Within r²SCAN+rVV10, SiH2(NHtBu)2 adsorbed on α-cristobalite SiO2(101) with 4.9 F per nm² (coverage 0.61 per nm², intact) is found to have a substrate deformation energy E<sub>def</sub>,sub of 0.03 eV, an adsorbate contribution to the deformation energy of 0.03 eV, an adsorbate-surface interaction energy E<sub>int</sub> at the adsorbed geometry of -0.67 eV and a dispersion component of the adsorption energy from the nonlocal correlation functional of -0.44 eV. Cr substituting for Al in sapphire (aluminum oxide) (charge +1, spin 1, about C1 symmetry, nucleus: Al with 6 O at 1.83 to 2.01 Å, 2.83 Å from the atom with the most spin, mean of 2 alike) was studied in DD-PBE0 on HSE06 geometries (remark: the isotropic part lacks core polarization), where its a<sub>iso</sub>(²⁷Al) equals 4.22 MHz and its axial part b of the aluminum-27 hyperfine interaction (A∥ = A<sub>iso</sub> + 2b) equals 0.99 MHz. An O atom (bonded to 2 Ga and 1 Zn at 1.83 to 1.91 Å) (the higher in coupling of 2 such) in amorphous Ga-Zn oxide (Ga:Zn = 5:1) (defect-free, quenched sample 6) was studied in LAK on r²SCAN geometries (remark: such values missed their lab check; a learned potential made the glass), where its NQCC C_Q for ¹⁷O equals 4.74 MHz. a ZrSSe (Se-Zr-S from the bottom) on ZrSe<sub>2</sub> bilayer midway between AbC AcB and AbC BaC stacking (stacking written from the bottom layer up, anion sites capitalized, lattice mismatch fully accommodated by strain) was studied in HSE06-D3(BJ) on r²SCAN+rVV10 geometries (remark: not checked against measurements), where its electrostatic potential step Δφ across the slab (vacuum above minus below) equals 77.4 mV. Within r²SCAN+rVV10, the reaction NH3 → NH2* + H* (dissociative adsorption) on bare Ta(110) (1.23 nm² cell) (remark: this method missed its lab check on barriers) is found to have an activation barrier relative to the adsorbed state of 0.61 eV, an apparent activation energy (TS relative to the separated reactants) of -0.63 eV and a backward reaction barrier of 2.15 eV. Within DD-RSH-CAM, Gd substituting for Zn in sphalerite zinc telluride (remark: this method missed its lab check) is found to have a most positive thermodynamically stable charge state of 1 e and a lowest stable defect charge state of -1 e. heavily Te-doped InN (P6₃mc) at a doping level of 4.5×10²⁰ cm⁻³ (1.39% of N replaced) (periodic dopants in the neutral charge state, lattice vectors of the r2SCAN-relaxed undoped host) was studied in r2SCAN (remark: not checked against measurements), where its SOC correction to E<sub>F</sub> − E<sub>C</sub> in a rigid-band model of the pristine host at equal electron density equals -0.003 eV. the cleavage of CCCHCCF* into CCCHCC* and F* on the Al/Cu-terminated (101) surface of θ-phase CuAl<sub>2</sub> was studied in harmonic transition-state theory on optB88-vdW//rev-vdW-DF2 (remark: the same calculation in rev-vdW-DF2 missed its lab check on barriers), where its lg(k<sub>fwd</sub>/s⁻¹) at 200 °C equals 8.5, its lg(k<sub>fwd</sub>/s⁻¹) at 300 °C equals 9.2, its lg(k<sub>fwd</sub>/s⁻¹) at 400 °C equals 9.7 and its 300 °C reverse rate constant per site at unit coverages, log10(k/s⁻¹) equals -7.6. Within HSE06 on r²SCAN+rVV10 geometries, antipolar orthorhombic Pbca Hf<sub>0.75</sub>Zr<sub>0.25</sub>O<sub>2</sub> with a gallium cation fraction of 6.25% and a compensating oxygen-vacancy concentration of 1.56% of O sites (zero pressure, one Hf<sub>23</sub>Zr<sub>7</sub>Ga<sub>2</sub>O<sub>63</sub> SQS) (remark: not checked against measurements) is found to have a highest occupied level relative to that of the polar Pca2_1 phase, aligned at the anions of 0.01 eV and a conduction-band offset relative to the polar Pca21 phase (anion-aligned) of 0.06 eV. An O atom (bonded to 1 H at 1.38 Å and 1 Si at 1.55 Å with an angle of 134°; 0.0 Å from the defect's centre; 1.5 Å into the amorphous SiO2 from the interface) at an O dangling bond (backed by one Si) (charge -1; 1.5 Å into the amorphous SiO2 from the interface) in a stack of a-SiO<sub>2</sub>-coated MoS<sub>2</sub> monolayer was studied in PBEsol ΔSCF on HSE06+D3(BJ) geometries (remark: atoms' shifts narrowly missed their lab check; one small model of the interface), where its ΔBE (O 1s, same atom, with defect minus without) equals -4.46 eV, its initial-state O 1s binding energy shift relative to the same atom in the defect-free structure equals -3.69 eV and its final-state contribution to the O 1s core-level shift relative to the same atom without the defect equals -0.77 eV. Substitutional Sb complexed with interstitial H in diamond-cubic germanium (charge-state-specific ground-state geometry) was studied in r2SCAN, where its Ω<sub>rel</sub> at q = 0 equals 15.8 Å³, its rate of change of formation energy with (001) in-plane biaxial tensile strain at charge 0 equals -92 meV/%, its rate of change of the formation energy with uniaxial-stress tensile strain along [110], q = 0, lowest value over orientations equals -56 meV/% and its rate of change of the formation energy with uniaxial-stress tensile strain along [110], q = 0, highest value over orientations equals -35 meV/%. zinc blende GaN with Zn on 37.5% of the cation sites and Mo on 12.5% of the cation sites (stress-free, one quasi-random Ga24Zn18Mo6N48 cell) was studied in HSE06 on r²SCAN+rVV10 geometries (remark: not checked against measurements), where its valence band top measured from that of the wurtzite phase, using anion alignment equals 0.05 eV and its conduction-band offset relative to the wurtzite phase, aligned at the anions equals 0.59 eV. Within DD-RSH-CAM, As substituting for O in rhombohedral BTO (remark: an unsure finite-size correction; this method missed its lab check) is found to have a (7+/5+) defect level above the top of the valence band of 2.16 eV and a (7+/5+) defect level below the bottom of the conduction band of 3.03 eV. the gas-phase reaction RuCp2 + Si(OCH3)(OSiH3)3 → Ru(CH3O)Cp + Si(OSiH3)3(cyclo[CHCHCHCHCH]) (second reactant: a molecular model of a methoxy group; surface modeled: silica) was studied in ωB97X-D3(BJ) (remark: another of the model's groups binds in the highest saddle, which may lie too low), where its S(TS) − ΣS(isolated starting reactants) at 298 K and 1 bar for step 2 of 2 on the singlet path equals -243.6 J/(mol K) and its change in zero-point energy from the free reactants to the transition state of step 2 of 2 on the singlet surface equals 3.9 kJ/mol. Within PBEsol ΔSCF on HSE06 geometries, a Ga atom (bonded to 3 N at 1.98 to 2.10 Å and 1 Ga at 2.67 Å; 1.8 Å from the defect's centre; 1.7 Å into the Al0.25Ga0.75N from the interface at the Ga face (0001) of GaN) at an N vacancy (charge -1; 1.0 Å into the Al0.25Ga0.75N from the interface at the Ga face (0001) of GaN) in a stack of pseudomorphic Al<sub>0.25</sub>Ga<sub>0.75</sub>N layer on a GaN(0001) substrate (remark: atoms' shifts narrowly missed their lab check; one small model of the interface; the alloy is an ordered stand-in; includes this model's interface dipole) is found to have a Ga 2p BE shift (reference: mean line position inside defect-free GaN) of -0.68 eV, a gallium 2p chemical shift excluding final-state screening, referred to the average photoemission line inside the GaN without the defect of -0.19 eV and a contribution of final-state effects to the gallium 2p XPS peak shift from the mean position inside the GaN without the defect of -0.49 eV. Within binary-encounter-Bethe (BEB) theory on G0W0 levels//ωB97X-D3(BJ), gaseous ZrCl3(OCH2CF3) (name: trichloro(2,2,2-trifluoroethoxo)zirconium) (remark: not checked against measurements) is found to have a total electron impact ionisation cross-section at 100 eV of 22.2 Å², a total electron impact ionisation cross-section at 200 eV of 18.4 Å², a total electron impact ionisation cross-section at 500 eV of 11.2 Å² and a total electron impact ionisation cross-section at 1000 eV of 6.90 Å². A Si atom (bonded to 2 H and 2 N, and to O of the surface) of intact adsorbed SiH2(NHtBu)2 on clean monoclinic HfO<sub>2</sub>(-111) slab (0.76 nm⁻² coverage) was studied in HSE06 ΔSCF on r²SCAN+rVV10 geometries (remark: not checked against measurements; at best metastable, as a reacted form is lower), where its core-level Si 2p3/2 binding-energy shift (relative to Si bonded to 2 H and 2 N in gaseous SiH2(NHtBu)2) equals 0.59 eV. Within r²SCAN-D4/SMD//B3LYP-D4 with no outer waters, the aqueous conversion of [Ba(C10H12N2O8)(H2O)2]²⁻ (roughly dodecahedral, singlet, ligand bound by 2 amine N and 4 carboxyl O) to [Ba(C10H12N2O8)(H2O)3]²⁻ (capped square antiprismatic, singlet, ligand bound by 2 amine N and 4 carboxyl O) (balanced by liquid water; ligand, in any protonation state: ethylenediaminetetraacetate) (remark: not checked against measurements) is found to have a ΔG° at 25 °C of 0.3 kJ/mol. the reaction SiF<sub>4</sub>* → SiF<sub>3</sub>* + F* on Si-terminated IrSi(011) (axes b < a < c) precovered with 5.1 Cl per nm² (cell cross-section 1.57 nm^2) was studied in harmonic transition-state theory on RPBE//rev-vdW-DF2 (remark: the layer rearranges into a higher form than its reference, and a lower one may exist), where its 300 °C reverse rate constant per site at unit coverages, log10(k/s⁻¹) equals 2.1 and its log10 of the reactive uptake coefficient at 300 °C, excluding site blocking by the layer equals -25.9. The etch step CH2F2(g) → CH2F (on 1 N) + F (on 1 Si), with the surface's N-Si parted (CH2F2 breaking its C-F bond) on β-Si<sub>3</sub>N<sub>4</sub>(10-10) (clean surface) (supercell cross-section 1.32 nm²) was studied in r²SCAN+rVV10, where its highest occupied orbital energy of the initial slab on the absolute vacuum scale equals -5.13 eV, its vacuum-aligned LUMO level of the starting slab equals -3.27 eV and its difference in outward supercell dipole between the transition state and the starting surface (TS minus surface) equals 0.60 e Å. Within RPBE//rev-vdW-DF2, MeCp adsorbed on Al-terminated D023-ZrAl3(110) (remark: the same calculation in rev-vdW-DF2 missed its lab check) is found to have a formation energy relative to CH<sub>4</sub>(g) and H<sub>2</sub>(g) of 6.81 eV. the reaction Mo(CH2CHCH2)Cp(CO)2* → Mo(cyclo[CCHCHCHCH])(CH2CHCH2)(CO)2* + H* on Mo(321) precovered with 10.8 O per nm² (cell cross-section 1.67 nm^2) was studied in optB88-vdW//rev-vdW-DF2 (remark: the same calculation in rev-vdW-DF2 missed its lab check on clean surfaces' barriers; the barrier may be far too high, as the path may not begin at the reactant's lowest pose; the clean surface was searched harder than the layer; it binds differently on the clean surface), where its E<sub>TS</sub>(covered) − E<sub>TS</sub>(clean), both relative to the gas phase equals 4.20 eV. the reaction Ru(EtCp)2* + O* → Ru(cyclo[C(CH2CH3)CCHCHCH])(EtCp)* + OH* on Ru(10-15) precovered with 5.9 O per nm² (cell cross-section 1.69 nm^2) was studied in rev-vdW-DF2 (remark: this method missed its lab check on clean surfaces' barriers; the search may have missed a lower arrangement of the layer; the clean surface's cell may differ in width), where its E<sub>TS</sub>(covered) − E<sub>TS</sub>(clean), both relative to the gas phase equals 1.97 eV. Within DD-r²SCAN + one-dimensional multiphonon theory with HSE06 coupling, Ge substituting for Ga complexed with a N self-interstitial in wurtzite gallium(III) nitride (spin state with total moment 2 μB for defect charge +2 and 1 μB for defect charge +1) (remark: the pair isn't bound at some charges; from an extrapolated curve; other routes probably dominate; such values missed their lab check badly, and real capture can be far faster) is found to have an electron capture cross-section σ<sub>n</sub> at 300 K via direct multiphonon emission, defect charge q = +2 before capture of 5e-20 cm².